Calculated properties

compound & case & theory & remark & work function [eV] \\
\hline
titanium ditelluride & atomically thin sheet & GGA-PBEsol & - & 4.89 \\
Re3S4Se2 & atomically thin sheet & WC & doubtful & 4.10 \\
PbSnSe3 & atomically thin sheet, uniaxially strained in-plane by +1.2%, normal to a shortest lattice vector & rev-vdW-DF2 & doubtful & 5.94 \\
AsNbSe4 & atomically thin sheet, in the unit cell of AsNbS4 & GGA-PBE & doubtful & 5.22 \\
SnHfSSe3 & atomically thin sheet & revPBE & doubtful & 5.92 \\
TaMoSe2S2 & atomically thin sheet & LDA & doubtful & 5.87 \\
niobium disulphide & atomically thin sheet & GGA-PBE & - & 6.07 \\
vanadium disulfide & atomically thin sheet, uniaxially strained in-plane by -1.5%, normal to a shortest lattice vector & LDA & - & 6.12 \\
WHfTe4 & sheet, on the lattice of WMoTe4 & r²SCAN & - & 4.93 \\
NbTe2 & sheet & GGA-PBE & - & 4.99 \\
Nb2SnMoS8 & sheet & revPBE & - & 5.87 \\
NbSnSe2Te2 & atomically thin sheet, biaxially strained in plane by +2.4% & GGA-PBE & doubtful & 5.02 \\
SrHfTe6 & atomically thin sheet & r²SCAN & doubtful & 5.18 \\
Ni2AsI & atomically thin sheet & PW91 & doubtful & 4.95 \\
Ta3MoSe8 & sheet & r²SCAN & - & 4.88 \\
ordered AuAl0.5Ga0.5SeTe & atomically thin sheet, in the unit cell of In2AlGaSe2Te2 & PBE+D3(BJ) & doubtful & 4.86 \\
MoReSe4 & atomically thin sheet, in the unit cell of MoReS4 & GGA-PBEsol & - & 4.28 \\
VSnS2Se2 & atomically thin sheet & WC & - & 5.72 \\
HgGeTe2 & atomically thin sheet, biaxially strained in plane by +1.2% & GGA-PBEsol & doubtful & 5.00 \\
TaNBr & atomically thin sheet & RPBE & doubtful & 4.73 \\
VOBr & sheet, +2% biaxial strain in its plane & optB86b-vdW+U & doubtful: the run may have ended in a false, metastable or unconverged electronic or spin state & 5.85 \\
SnSTe & atomically thin sheet & RPBE & doubtful & 5.56 \\
tungsten disulphide & atomically thin sheet & GGA-PBEsol & - & 5.61 \\
molybdenum(IV) sulfide & atomically thin sheet & revPBE & - & 5.64 \\